With DFT-PBEsol, we obtain for the (001) surface of Ta3Si in P42/n an electron work function of 4.44 eV. Calculations on a Li2PdSb(110) slab in Fm-3m, cubic with r²SCAN+rVV10 yield an electron work function of 3.80 eV. Calculations on a CsCl-type HfRu(110) slab with r²SCAN+rVV10 yield an electron work function of 4.46 eV. With r²SCAN+rVV10, we obtain for the (001) surface of BaSb2 in P21/m an electron work function of 3.35 eV. Calculations on a Tl5Pb(100) slab in Cmmm, orthorhombic with DFT (r2SCAN) yield an electron work function of 3.65 eV. Calculations on a rock salt indium(III) antimonide(100) slab in Fm-3m, cubic with r²SCAN+rVV10 yield an electron work function of 4.54 eV. As measured, InSb (F-43m) has a work function of 4.77 eV (300 K, photoelectric emission). With DFT (r2SCAN), we obtain for a LaPd2Sb2(103) slab in P4/nmm, tetragonal an electron work function of 4.13 eV. With DFT (r2SCAN), we obtain for a Hf5BSb3(21-30) slab in P6_3/mcm, hexagonal an electron work function of 4.16 eV. Calculations on the (10-11) surface of TiO in P-62m with DFT (r2SCAN) yield an electron work function of 3.47 eV. Experimentally, TiO (phase not stated) has a work function of 4.7 eV (photoemission spectroscopy). With DFT (r2SCAN), we obtain for a LaIrO4(100) slab in P2_1/c, monoclinic an electron work function of 5.60 eV. With DFT-PBEsol, we obtain for a Nb6RhAu(111) slab in Pm-3, cubic an electron work function of 4.00 eV. With DFT (r2SCAN), we obtain for a Zr2Cr4Si5(010) slab in Ibam, orthorhombic an electron work function of 4.97 eV.